Computed values

Calculations on GeSi2N4 (Cc) (+2% biaxial strain in the (001) plane) with DFT (PBEsol) (remark: doubtful) yield an orientationally averaged effective hole mass (harmonic average) of 1.283 m₀ and a strain energy per atom of 11.40 meV per atom.

Calculations on HfTi2V3N6 (C2/m) (+2% uniaxial strain along [001]) with r2SCAN meta-GGA yield a lattice parameter a of 9.813 Å, a lattice parameter b of 2.988 Å, a lattice parameter c of 8.659 Å, a density ρ of 7.383 g/cm³, an average nearest-neighbour interatomic distance of 2.075 Å and a shortest bond length from Ti to its first coordination sphere of 2.091 Å.